DFT results

Crystal, Symmetry, Case, Theory, Remark, Surface energy [J/m2]
YCuSi(112̄0) surface, P6̄m2, 4.1 Å film, DFT-HSE06, doubtful: it includes the strain energy of another functional's geometry, 1.49
MnNi₃Ga₂(112̄0) surface, P3̄m1, 8.1 Å film, DFT-HSE06, doubtful: it includes the strain energy of another functional's geometry, 1.34
Sr₂MgIn₂(100) surface, P4/mbm, 7.9 Å film, DFT-HSE06, doubtful: it includes the strain energy of another functional's geometry, 0.60
BaPt(112̄0) surface, P6₃/mmc, 5.0 Å film, DFT-PBEsol, -, 0.57
Pt₅Al(010) surface, Cmmm, 11.7 Å film, PET-MAD-S 1.6 (machine-learned potential), -, 1.84
Sc₃Pd₇(100) surface, C2/m, 14.1 Å film, DFT-HSE06, doubtful: it includes the strain energy of another functional's geometry, 1.48
RbLaSe₂(112̄0) surface, R3̄m, 8.8 Å film, PET-OMat-S+D3(BJ) (machine-learned potential), -, 0.66
PtAg₈(001) surface, I4/mmm, 6.0 Å film, EAM (force field), -, 1.06
MnNi₂Zn(100) surface, I4/mmm, 3.7 Å film, HSE12s, doubtful: it includes the strain energy of another functional's geometry, 1.04
PrZnSbO(100) surface, P4/nmm, 6.1 Å film, SevenNet-0 (machine-learned potential), -, 0.70
IrCo5, Cm, "(010) surface, 7.6 Å film", SevenNet-0 (machine-learned potential), -, 2.56
FeCo5Zn2, I4/mmm, "(100) surface, 3.9 Å film", DFT-HSE06, doubtful: it includes the strain energy of another functional's geometry, 1.64
Nb₂Mo₂CN₃(110) surface, P2/m, 12.7 Å film, DFT-PBEsol, -, 2.61
CdS, R3m, "(11-20) surface, 6.2 Å film", PET-OMAD-S+D3(BJ) (machine-learned potential), -, 0.65
NaLuO2, R-3m, "(11-20) surface, 9.9 Å film", r2SCAN+D3(BJ), doubtful: it includes the strain energy of another functional's geometry, 1.87
Ca₄Pd₂Au(0001) surface, R3̄m, 8.1 Å film, DFT-r2SCAN, -, 0.54
Ir₄CoAl₅(110) surface, P4/mmm, 6.3 Å film, PET-OMat-S (machine-learned potential), -, 1.95
Y₈Zn₂In(110) surface, C2/m, 9.6 Å film, DFT-PBEsol, -, 1.14
V2Ni13, P-1, "(001) surface, 12.3 Å film", DFT-r2SCAN, -, 2.71
YSc₂Cu(110) surface, Cmcm, 12.7 Å film, r2SCAN+rVV10, -, 1.58
InAl₃P₂Sb₂(112̄0) surface, R3m, 6.3 Å film, PET-MAD-S 1.6 (machine-learned potential), -, 0.68
SrTiF₆(112̄0) surface, R3̄m, 7.2 Å film, r2SCAN+SOC, doubtful: it includes the strain energy of another functional's geometry, 0.17
Mg₅LaY₂(100) surface, I4/mmm, 13.2 Å film, DFT-PBEsol, -, 0.99
SrTlO₂Br(010) surface, P2₁/m, 4.4 Å film, HSE03, doubtful: it includes the strain energy of another functional's geometry, 0.33
AuSn(100) surface, Pnma, 13.0 Å film, DFT (LDA), doubtful: it includes the strain energy of another functional's geometry, 0.86
K₂AlF₆(112̄0) surface, P3̄m1, 11.2 Å film, DFT-HSE06, doubtful: it includes the strain energy of another functional's geometry, 0.23
VW2CN2, P-6m2, "(11-20) surface, 5.7 Å film", DFT-r2SCAN, -, 3.32
Zr₂N(101̄0) surface, P3̄m1, 14.1 Å film, DFT-PBEsol, -, 2.43
LaMnSbO₆(112̄0) surface, P312, 10.2 Å film, DFT-HSE06, -, 1.29
Pd₅Te(110) surface, C2/m, 9.2 Å film, MS-B86bl, doubtful: it includes the strain energy of another functional's geometry, 1.05
Cr₄SnS₈(110) surface, F4̄3m, 10.6 Å film, TM, doubtful: it includes the strain energy of another functional's geometry, -0.07
VCr₂Mn(100) surface, I4/mmm, 4.0 Å film, DFT-PBEsol, -, 3.28